{"formula": "zinc blende CdSe", "sg": "F4̄3m, #216", "xc": "r2SCAN's bands fitted to HSE06's (with spin-orbit coupling)", "band gap of the bands used, in HSE06 with spin-orbit coupling [eV]": 1.39}
{"formula": "Sr₃Fe₂O₅", "sg": "Immm, #71", "xc": "r²SCAN", "free path beyond which half of the heat is carried at 300 K by the Boltzmann equation in r2SCAN [nm]": 18.9, "share of the heat-carrying phonons' scattering that is by four-phonon collisions at 300 K by the Boltzmann equation in r2SCAN [%]": 7.5}
{"formula": "Bi3FeMo2O12", "sg": "C2/c", "case": "temperature: 600", "xc": "Boltzmann equation in r2SCAN+U", "remark": "without scattering by spins", "mean lattice thermal conductivity at 600 K by the Boltzmann equation in r2SCAN+U [W/(m K)]": 1.11, "lattice thermal conductivity in its worst direction at 600 K by the Boltzmann equation in r2SCAN+U [W/(m K)]": 0.93, "ratio of the best direction's lattice thermal conductivity to the worst's at 600 K by the Boltzmann equation in r2SCAN+U": 1.42}
{"formula": "Mg2HgTe3", "sg": "Cc", "xc": "PBEsol, with the gap widened to HSE06's", "electronic permittivity with the gap widened to HSE06's": 6.4, "static permittivity with the gap widened to HSE06's": 10.2}